{"formula": "In2SeS", "sg": "R3m", "case": "Te substituting for S, 1 in 7", "xc": "MACE-MPA-0+D3(BJ) (machine-learned potential)", "substitution energy [eV]": 0.65}
{"formula": "Ga₅AlP₆", "sg": "Cm", "case": "(010) face, 17.3 Å film", "xc": "GGA-PBE", "electron affinity [eV]": 4.34}
{"formula": "β-Ti3Au", "sg": "Pm-3n", "case": "In substituting for Au, 1 in 8", "xc": "GGA-PBEsol", "substitution energy [eV]": 0.87}
{"formula": "Al2Se2ClBr", "sg": "Pmm2", "case": "under -1.2% of biaxial strain in the (001) plane (on the ordered crystal's own axes)", "xc": "HSE", "calculated widest gap near the Fermi level [eV]": 1.872, "calculated gap between filled and empty levels [eV]": 1.872}
{"formula": "YInGa₂N₄", "sg": "I4̄", "case": "substitutional Pb on the Y site (PbY), 1 in 4", "xc": "AM05", "remark": "doubtful", "calculated widest gap near the Fermi level [eV]": 0.655}
{"formula": "CuSnO₂", "sg": "P4mm", "case": "ultrathin sheet, 1 layer", "xc": "PBE+D3(BJ)", "remark": "doubtful", "cleavage energy [J/m2]": 0.39}
{"formula": "VNbO4", "sg": "Imm2", "case": "neutral V vacancy, 24-atom cell", "xc": "HSEsol", "net spin moment of the cell [μB]": 3, "largest spin moment on one atom [μB]": 0.751}
{"formula": "CdZnAl₂Ga₂O₈", "sg": "Imm2", "xc": "DFT-LDA", "hole mass (harmonic mean over directions) [m_e]": 1.011}